When tetragonal Pt4CoAl5 in P4/mmm is calculated with HSE06, the atomic volume is 14 Å³ per atom.